Simulation summary

formula	space group	theory	result
Ti2NiFeO6	R3	SevenNet-l3i5 (machine-learned potential)	modulus of rigidity (Hill average) 40.56 GPa; Hill Young's modulus EH 112.6 GPa; largest normal-mode wavenumber at the simulation cell's Brillouin-zone center 651.1 1/cm; E_mix (ref. NiTiO3 and FeTiO3, both R-3) 9.535 meV per atom; νH 0.388; speed of sound (longitudinal, polycrystalline) 6.806 km s⁻¹
Sn3S4Se2	C2/m	SevenNet-l3i5+D3(BJ) (machine-learned potential)	modulus of rigidity (Hill average) 17.47 GPa; Hill Young's modulus EH 44.43 GPa; νH 0.272
Ga6PNAs3Sb	Pm	GGA-PBEsol	modulus of rigidity (Hill average) 42.81 GPa; Hill Young's modulus EH 107.7 GPa; largest normal-mode wavenumber at the simulation cell's Brillouin-zone center 555.4 1/cm; E_mix (ref. Ga6P2As3Sb and Ga6N2As3Sb, both Pmm2) 13.80 meV per atom; νH 0.258; speed of sound (longitudinal, polycrystalline) 4.934 km s⁻¹
Ca2Pt2Pd2P3	I-4m2	PET-MAD-S 1.6 (machine-learned potential)	modulus of rigidity (Hill average) 39.43 GPa; Hill Young's modulus EH 106.3 GPa; C11 185.9 GPa; C12 80.93 GPa; C13 74.03 GPa; C33 218.6 GPa
NbSrNO2	I4cm	r²SCAN	modulus of rigidity (Hill average) 85.73 GPa; Hill Young's modulus EH 208.2 GPa; C11 279.1 GPa; C12 76.26 GPa; C13 78.78 GPa; C33 134.0 GPa
Cs2ZnSbH	P21/m	PET-OMat-S (machine-learned potential)	modulus of rigidity (Hill average) 6.21 GPa; Hill Young's modulus EH 16.11 GPa; largest normal-mode wavenumber at the simulation cell's Brillouin-zone center 1226 1/cm; νH 0.296; speed of sound (longitudinal, polycrystalline) 2.304 km s⁻¹; speed of sound (shear waves, polycrystal) 1.239 km s⁻¹
ilmenite-type ZnTiO3	R-3	GGA-PBEsol	modulus of rigidity (Hill average) 58.69 GPa; Hill Young's modulus EH 159.7 GPa; C11 337.4 GPa; C12 174.9 GPa; C13 116.3 GPa; C33 260.0 GPa
TiSi4C5	Cm	GGA-PBEsol	modulus of rigidity (Hill average) 117.5 GPa; Hill Young's modulus EH 296.6 GPa; νH 0.262